Calculated properties

[PBE] IrCo₃ (Imm2): mean nearest-neighbour (NN) distance of iridium for a coordination number of 12 = 2.570 Å